We ran DFT (PBEsol) on Ag1 C1 Os1 Y2 (No. 123) and found that its stiffness matrix element C33 is 473.9 GPa, its stiffness matrix element C44 is 41.58 GPa, its Voigt-Reuss-Hill Poisson ratio ν$_{VRH}$ is 0.285, its longitudinal acoustic velocity (polycrystalline average) is 4.987 km/s, its speed of sound (shear waves, polycrystal) is 2.733 km/s and its elastic Debye temperature θ$_{D}$ is 341.2 K. We ran HSE06 hybrid DFT on Al2 O9 Sr3 Ti1 (No. 164) and found that its stiffness matrix element C33 is 318.4 GPa, its stiffness matrix element C44 is 95.29 GPa, its Voigt-Reuss-Hill Poisson ratio ν$_{VRH}$ is 0.261, its longitudinal acoustic velocity (polycrystalline average) is 7.797 km/s, its speed of sound (shear waves, polycrystal) is 4.433 km/s and its elastic Debye temperature θ$_{D}$ is 655.5 K. When Ca4 Hg1 O5 (No. 87) is calculated with DFT (PBEsol), the stiffness matrix element C33 is 209.6 GPa, the stiffness matrix element C44 is 64.43 GPa, the Voigt-Reuss-Hill Poisson ratio ν$_{VRH}$ is 0.280, the longitudinal acoustic velocity (polycrystalline average) is 6.054 km/s, the speed of sound (shear waves, polycrystal) is 3.349 km/s and the elastic Debye temperature θ$_{D}$ is 465.1 K. When CaTlO6Br (P312) is calculated with GAM, the stiffness matrix element C33 is 96.40 GPa, the stiffness matrix element C44 is 24.42 GPa, the Voigt-Reuss-Hill Poisson ratio ν$_{VRH}$ is 0.319, the longitudinal acoustic velocity (polycrystalline average) is 4.730 km/s, the speed of sound (shear waves, polycrystal) is 2.441 km/s and the elastic Debye temperature θ$_{D}$ is 337.1 K. When Cs4 S1 Se1 (No. 123) is calculated with DFT (PBEsol), the stiffness matrix element C33 is 26.00 GPa, the stiffness matrix element C44 is 4.85 GPa, the Voigt-Reuss-Hill Poisson ratio ν$_{VRH}$ is 0.322, the longitudinal acoustic velocity (polycrystalline average) is 2.407 km/s, the speed of sound (shear waves, polycrystal) is 1.232 km/s and the elastic Debye temperature θ$_{D}$ is 115.3 K. When N1 V2 Zn1 (No. 194) is calculated with DFT (PBEsol), the stiffness matrix element C33 is 299.7 GPa, the stiffness matrix element C44 is 112.4 GPa, the Voigt-Reuss-Hill Poisson ratio ν$_{VRH}$ is 0.238, the longitudinal acoustic velocity (polycrystalline average) is 7.164 km/s, the speed of sound (shear waves, polycrystal) is 4.202 km/s and the elastic Debye temperature θ$_{D}$ is 617.3 K. We ran DFT (PBEsol) on Nb5Ag (P4/mmm) and found that its stiffness matrix element C33 is 232.3 GPa, its stiffness matrix element C44 is 24.78 GPa, its Voigt-Reuss-Hill Poisson ratio ν$_{VRH}$ is 0.395, its longitudinal acoustic velocity (polycrystalline average) is 4.963 km/s, its speed of sound (shear waves, polycrystal) is 2.066 km/s and its elastic Debye temperature θ$_{D}$ is 268.0 K. When Al1 Hf4 N2 Te1 (No. 187) is calculated with DFT (PBEsol), the stiffness matrix element C33 is 272.5 GPa, the stiffness matrix element C44 is 111.6 GPa, the Voigt-Reuss-Hill Poisson ratio ν$_{VRH}$ is 0.252, the longitudinal acoustic velocity (polycrystalline average) is 4.966 km/s, the speed of sound (shear waves, polycrystal) is 2.858 km/s and the elastic Debye temperature θ$_{D}$ is 375.2 K. When Ti3NbC2 (R-3m) is calculated with DFT (PBEsol), the stiffness matrix element C33 is 261.7 GPa, the stiffness matrix element C44 is 26.26 GPa, the Voigt-Reuss-Hill Poisson ratio ν$_{VRH}$ is 0.352, the longitudinal acoustic velocity (polycrystalline average) is 6.537 km/s, the speed of sound (shear waves, polycrystal) is 3.123 km/s and the elastic Debye temperature θ$_{D}$ is 443.5 K. We ran DFT (PBEsol) on SrMg2PtCd (I4mm) and found that its stiffness matrix element C33 is 77.17 GPa, its stiffness matrix element C44 is 22.72 GPa, its orientationally averaged unscreened plasma frequency is 5.084 eV, its ab-plane unscreened plasma frequency is 4.995 eV, its c-axis Drude plasma frequency is 5.260 eV and its direction-averaged ρλ is 13.98 10⁻¹⁶ Ω m². We ran DFT (PBEsol) on LaTiIr2Ga (I-4m2) and found that its stiffness matrix element C33 is 212.3 GPa, its stiffness matrix element C44 is 12.98 GPa, its orientationally averaged unscreened plasma frequency is 3.459 eV, its ab-plane unscreened plasma frequency is 3.849 eV, its c-axis Drude plasma frequency is 2.503 eV and its direction-averaged ρλ is 14.84 10⁻¹⁶ Ω m². We ran DFT (PBEsol) on Ge1 Li1 N1 O1 (No. 160) and found that its stiffness matrix element C33 is 151.0 GPa, its stiffness matrix element C44 is 34.72 GPa, its Voigt-Reuss-Hill Poisson ratio ν$_{VRH}$ is 0.258, its longitudinal acoustic velocity (polycrystalline average) is 6.637 km/s, its speed of sound (shear waves, polycrystal) is 3.793 km/s and its elastic Debye temperature θ$_{D}$ is 569.0 K. When Cd2 O3 Sr1 (No. 164) is calculated with r2SCAN meta-GGA, the stiffness matrix element C33 is 185.8 GPa, the stiffness matrix element C44 is 49.23 GPa, the Voigt-Reuss-Hill Poisson ratio ν$_{VRH}$ is 0.330, the longitudinal acoustic velocity (polycrystalline average) is 5.232 km/s, the speed of sound (shear waves, polycrystal) is 2.637 km/s and the elastic Debye temperature θ$_{D}$ is 362.3 K. When Al1 In2 Sc1 (No. 123) is calculated with DFT (PBEsol), the stiffness matrix element C33 is 123.5 GPa, the stiffness matrix element C44 is 36.83 GPa, the orientationally averaged unscreened plasma frequency is 5.846 eV, the ab-plane unscreened plasma frequency is 5.968 eV, the c-axis Drude plasma frequency is 5.596 eV and the direction-averaged ρλ is 11.92 10⁻¹⁶ Ω m². When ZrNiGe2 (P4/nmm) is calculated with HSE06 hybrid DFT, the stiffness matrix element C33 is 186.9 GPa, the stiffness matrix element C44 is 96.62 GPa, the Voigt-Reuss-Hill Poisson ratio ν$_{VRH}$ is 0.265, the longitudinal acoustic velocity (polycrystalline average) is 5.389 km/s, the speed of sound (shear waves, polycrystal) is 3.048 km/s and the elastic Debye temperature θ$_{D}$ is 400.0 K. When Co1 Cu1 P4 W2 (No. 164) is calculated with DFT (PBEsol), the stiffness matrix element C33 is 323.7 GPa, the stiffness matrix element C44 is 122.9 GPa, the Voigt-Reuss-Hill Poisson ratio ν$_{VRH}$ is 0.284, the longitudinal acoustic velocity (polycrystalline average) is 5.974 km/s, the speed of sound (shear waves, polycrystal) is 3.282 km/s and the elastic Debye temperature θ$_{D}$ is 457.9 K.